Within r²SCAN+SOC, AlB2-type MgB₂ is found to have a ρ × λ parallel to the c axis of 11.01 10⁻¹⁶ Ω m².

Within DFT-PBEsol, Ba₂NiZnAs₂ in P6̄m2 (remark: doubtful: two programs disagree under PBEsol) is found to have a ρ × λ parallel to the c axis of 47.00 10⁻¹⁶ Ω m².

CuInSn in P4/nmm was studied in DFT-r2SCAN, where its ρ × λ parallel to the c axis equals 11.42 10⁻¹⁶ Ω m².

Au₅In in R32 was studied in DFT-r2SCAN, where its ρ × λ parallel to the c axis equals 10.71 10⁻¹⁶ Ω m².

Within DFT-PBEsol, YTiAl in P4/nmm (on the lattice of YHfAl) is found to have a ρ × λ parallel to the c axis of 19.03 10⁻¹⁶ Ω m².

Within DFT-r2SCAN, Sc3Au2Pt in P4/mmm is found to have a ρ × λ parallel to the c axis of 15.99 10⁻¹⁶ Ω m².

Within DFT-PBEsol, CaAgGe in P63/mmc is found to have a ρ × λ parallel to the c axis of 7.712 10⁻¹⁶ Ω m², a polycrystalline Poisson's ratio ν (Hill average) of 0.242, a polycrystalline longitudinal sound velocity of 4.229 km s⁻¹, a transverse sound velocity v_t of the polycrystalline aggregate of 2.467 km s⁻¹ and a Debye temperature (elastic) of 295.6 K.

Within DFT-PBEsol, CaCd2As2 in I4/mmm (on the lattice of CaAg2As2) is found to have a ρ × λ parallel to the c axis of 13.16 10⁻¹⁶ Ω m².

CaRhGeSi₂ in I4mm was studied in DFT-PBEsol, where its ρ × λ parallel to the c axis equals 15.56 10⁻¹⁶ Ω m².

Within DFT-PBEsol, YIn₂Ga₂ in I4/mmm is found to have a ρ × λ parallel to the c axis of 24.33 10⁻¹⁶ Ω m².

Within DFT-PBEsol, Ru₂AuAl₃ in P4/mmm (same cell size and shape as Ru₂CuAl₃) is found to have a ρ × λ parallel to the c axis of 22.52 10⁻¹⁶ Ω m².

Within MS2, RhB in P6̄m2 is found to have a ρ × λ parallel to the c axis of 24.38 10⁻¹⁶ Ω m².